First-principles data

Formula	Symmetry	Method	Colour CIELAB (L*)	Colour CIELAB (a*)	Colour CIELAB (b*)	Colour CIELAB (C*)
neptunium nitride Np2N	P-3m1, #164	DFT-r2SCAN	76	0.00	1	1